Simulation summary

formula, system, functional, remark, reaction entropy at 298 K and 1 bar [J/(mol K)], zero-point contribution to the reaction enthalpy [kJ/mol]
gas-phase protolysis Ru(C2H5)Cp(CO)2 + CH3OH → Ru(C2H5)(CH3O)(CO)2 + CpH, -, ωB97X-D3(BJ), -, 22.0, -4.4
the gas-phase ligand exchange GeCl4 + SiH3N(CH3)2 → GeCl3N(CH3)2 + SiH3Cl, -, ωB97X-D3(BJ), -, 1.0, 0.4
gas-phase silylation Ru(acac)2(CO)2 + SiH4 → Ru(SiH3)(acac)(CO)2 + Hacac, "Hacac: acetylacetone (enol), acac: acetylacetonate", ωB97X-D3(BJ), -, 58.9, 9.1
metathesis reaction WF6 + AlH3 → WHF5 + AlH2F in the gas phase, -, ωB97X-D3(BJ), -, 50.5, 5.2
gas-phase reaction SiCl(CH3)3 + Si(OH)(CH3)(OSiH3)2 → Si(CH3)(OSiH3)2(OSi(CH3)3) + HCl, second reactant: a molecular model of a silanol beside a methyl; surface modeled: a low-k organosilicate, ωB97X-D3(BJ), -, -45.3, -7.3
metathesis reaction SiCl(CH3)3 + Zn(C2H5)2 → SiCl(CH2CH3)(CH3)2 + Zn(C2H5)(CH3) in the gas phase, -, ωB97X-D3(BJ), -, 15.5, -0.5
"H + MoBr4 → HBr + MoBr3 (abstraction, gas phase)", -, ωB97X-D3(BJ), -, 52.0, 13.3
gas-phase reaction HfCp2Cl2 + cyclo[NHSiH2NHSiH2] → Hf(NHSiH2NHSiH2(cyclo[CHCHCHCHCH]))CpCl2, second reactant: a molecular model of a silazane ring of two Si; surface modeled: silicon nitride, ωB97X-D3(BJ), "the new group bends back onto the metal, which a surface may not allow; a structure keeps a stray imaginary mode", -168.8, 3.0